{"formula": "K2CeCu2S4", "sg": "C2/m", "xc": "SG4", "remark": "doubtful: it includes the strain energy of another functional's geometry", "formation energy [eV per atom]": -1.15}
{"formula": "β-quartz-type AlPO₄", "xc": "HSE", "formation energy [eV per atom]": -2.84, "experiment": "AlPO4 (phase not stated): formation enthalpy -1733.8 kJ/mol (single crystal, 298 K)"}
{"formula": "CSe2", "sg": "P42/mnm", "case": "at 1 GPa", "xc": "DFT-LDA", "volume [Å³ per atom]": 24.1}
{"formula": "ScRhCoSi₂", "sg": "C2, monoclinic", "case": "under uniaxial strain of +1% in the [100] direction", "xc": "r²SCAN", "longest distance from Si to its first shell of neighbours [Å]": 2.376, "mean transverse strain [%]": -0.225}
{"formula": "HgSnSe", "sg": "R3m", "xc": "HSE", "calculated band gap [eV]": 1.36}
{"formula": "scheelite CaWO₄", "case": "+6.75% shear, axes [110] and [001]", "xc": "HSE", "calculated band gap [eV]": 5.57}
{"formula": "C₁₀H₆Cl₂N₂O₄", "sg": "P1̄, triclinic", "case": "ε_biax = +2% in the (001) plane", "xc": "r²SCAN+D3(BJ)", "calculated band gap [eV]": 1.57}
{"formula": "TiV₂Ta₃Ge₃", "sg": "Amm2, orthorhombic", "xc": "GGA-PBEsol", "lattice constant a [Å]": 3.457, "lattice constant b [Å]": 11.70, "lattice constant c [Å]": 6.825, "density [g/cm³]": 10.95, "mean distance to the nearest neighbour [Å]": 2.549, "shortest distance from Ti to its first shell of neighbours [Å]": 2.483}